trigonal YAl<sub>2</sub>Si<sub>2</sub> (space group P-3m1), (11-20) surface, d<sub>slab</sub> = 10.4 Å | WC | electronic density of states at the Fermi level N(E<sub>F</sub>) 0.285 states/eV per atom
tetragonal RuCuAl<sub>2</sub> (space group P4/mmm), (1 1 0) surface, d<sub>slab</sub> = 10.7 Å | DFT (PBE) (remark: doubtful) | electronic density of states at the Fermi level N(E<sub>F</sub>) 0.358 states/eV per atom
fluorite-type CoSi<sub>2</sub>, (1 1 1) surface, d<sub>slab</sub> = 18.6 Å | LDA (VWN) | electronic density of states at the Fermi level N(E<sub>F</sub>) 0.505 states/eV per atom
monoclinic NbSnSeS<sub>3</sub> (space group Pm), freestanding sheet, number of layers: 2 | DFT-LDA | electronic density of states at the Fermi level N(E<sub>F</sub>) 0.457 states/eV per atom
rhombohedral InGaSbAs (space group R3m) | r2SCAN meta-GGA | electronic density of states at the Fermi level N(E<sub>F</sub>) 0.063 states/eV per atom
ZrNb2 (space group Fmmm), (010) surface, 9.9 Å film | PW91 (remark: doubtful) | electronic density of states at the Fermi level N(E<sub>F</sub>) 1.529 states/eV per atom
1T-TiSSe (space group P3m1), sheet, 2 layers | DFT (PBEsol) | electronic density of states at the Fermi level N(E<sub>F</sub>) 0.251 states/eV per atom
tetragonal BaNi<sub>2</sub>As<sub>2</sub> | DFT (PBE) | electronic density of states at the Fermi level N(E<sub>F</sub>) 0.741 states/eV per atom
B2 CoFe (space group Pm-3m), (1 1 0) surface, d<sub>slab</sub> = 8.0 Å | DFT (PBE) | electronic density of states at the Fermi level N(E<sub>F</sub>) 0.674 states/eV per atom | spin polarization near E<sub>F</sub> -55.12 % | maximum local spin moment 2.913 μ_B
monoclinic RuNiGe<sub>2</sub> (space group P2<sub>1</sub>), (1 0 0) surface, d<sub>slab</sub> = 14.3 Å | DFT (PBE) | electronic density of states at the Fermi level N(E<sub>F</sub>) 0.452 states/eV per atom
PtNiGeSi (space group Pmn21), (100) surface, 10.7 Å film | r2SCAN meta-GGA | electronic density of states at the Fermi level N(E<sub>F</sub>) 0.302 states/eV per atom
monoclinic FeTi<sub>2</sub>S<sub>2</sub>Se<sub>2</sub> (space group C2/m), (0 1 0) surface, d<sub>slab</sub> = 8.4 Å | DFT (PBE) (remark: doubtful) | electronic density of states at the Fermi level N(E<sub>F</sub>) 0.734 states/eV per atom
WC-type MoN (space group P-6m2) | DFT (PBE) | electronic density of states at the Fermi level N(E<sub>F</sub>) 0.524 states/eV per atom | ⟨v<sub>F</sub>⟩ 6.539 10⁵ m/s
orthorhombic PtRu<sub>2</sub>GaAl<sub>2</sub> (space group Cmmm), (1 0 0) surface, d<sub>slab</sub> = 10.6 Å | DFT (PBEsol) | electronic density of states at the Fermi level N(E<sub>F</sub>) 0.433 states/eV per atom
TiAl<sub>2</sub>, (001)-oriented film, roughly 12 Å in thickness, outermost Al sites occupied by Ge | DFT (PBEsol) | electronic density of states at the Fermi level N(E<sub>F</sub>) 0.562 states/eV per atom
Mn2GaAl (space group Pmmm) | r2SCAN meta-GGA | electronic density of states at the Fermi level N(E<sub>F</sub>) 0.479 states/eV per atom | spin polarization near E<sub>F</sub> -38.71 % | maximum local spin moment 2.812 μ_B
Nb2WVO8 (space group Cmm2), (010) surface, 3.4 Å film | r2SCAN meta-GGA (remark: not the ground state) | electronic density of states at the Fermi level N(E<sub>F</sub>) 0.197 states/eV per atom | spin polarization near E<sub>F</sub> -7.57 % | maximum local spin moment 1.955 μ_B
LuS (space group P63/mmc), (10-10) surface, 15.7 Å film | DFT (PBEsol) | electronic density of states at the Fermi level N(E<sub>F</sub>) 0.709 states/eV per atom
γ-TiCu, (1 0 0) surface, d<sub>slab</sub> = 7.7 Å | DFT (PBE) | electronic density of states at the Fermi level N(E<sub>F</sub>) 0.966 states/eV per atom
alpha-MoSi2 (space group I4/mmm) | DFT (PBEsol) | electronic density of states at the Fermi level N(E<sub>F</sub>) 0.083 states/eV per atom
orthorhombic ZrTi<sub>2</sub>N<sub>3</sub> (space group Immm) | DFT (PBE) | electronic density of states at the Fermi level N(E<sub>F</sub>) 0.429 states/eV per atom | G<sub>Hill</sub> 161.1 GPa | isotropic Young's modulus in the Voigt–Reuss–Hill (VRH) scheme 400.0 GPa
WGeSi, (110) film, about 14 Å thick, with Sn for the outermost Ge | r2SCAN meta-GGA | electronic density of states at the Fermi level N(E<sub>F</sub>) 0.627 states/eV per atom
Co, (111)-oriented film, slab thickness of about 10 Å | DFT (PBEsol) | electronic density of states at the Fermi level N(E<sub>F</sub>) 1.402 states/eV per atom | spin polarization near E<sub>F</sub> -78.26 % | maximum local spin moment 1.728 μ_B
B2 MgSc, (1 1 0) surface, d<sub>slab</sub> = 7.6 Å | WC | electronic density of states at the Fermi level N(E<sub>F</sub>) 1.388 states/eV per atom
TaSnSe4 (space group P2/m), sheet, 4 layers | DFT-LDA | electronic density of states at the Fermi level N(E<sub>F</sub>) 0.479 states/eV per atom
tetragonal La<sub>3</sub>PTe<sub>2</sub> (space group I4/mmm), (1 1 0) surface, d<sub>slab</sub> = 6.3 Å | DFT (PBEsol) | electronic density of states at the Fermi level N(E<sub>F</sub>) 0.655 states/eV per atom
tetragonal TaSi<sub>2</sub> (space group I4/mmm), (0 0 1) surface, d<sub>slab</sub> = 8.2 Å | DFT (PBEsol) | electronic density of states at the Fermi level N(E<sub>F</sub>) 0.401 states/eV per atom
trigonal MnCo<sub>2</sub> (space group P-3m1), (0001) surface, d<sub>slab</sub> = 17.9 Å | MS2 (remark: doubtful) | electronic density of states at the Fermi level N(E<sub>F</sub>) 1.345 states/eV per atom
rock-salt NbC, (1 1 0) surface, d<sub>slab</sub> = 14.3 Å | DFT-LDA | electronic density of states at the Fermi level N(E<sub>F</sub>) 0.437 states/eV per atom
orthorhombic CoNiB<sub>2</sub> (space group Pmn2<sub>1</sub>) | DFT-LDA | electronic density of states at the Fermi level N(E<sub>F</sub>) 0.441 states/eV per atom
WMoTe4 (space group Pmn21), sheet, 1 layer | DFT-LDA | electronic density of states at the Fermi level N(E<sub>F</sub>) 0.197 states/eV per atom
CdI2-type PtSe<sub>2</sub>, freestanding sheet, number of layers: 3 | LDA (VWN) | electronic density of states at the Fermi level N(E<sub>F</sub>) 0.178 states/eV per atom